Compound, Space group, Theory, Volumetric mass density [g cm⁻³], Signed distance to the hull of all other phases (positive above) [meV per atom], Atomisation energy per atom [eV/atom], Density of states at the Fermi energy [per eV per atom]
ZrGeSi, Cmcm, r2SCAN meta-GGA, 6.06, 9, 5.39, 0.20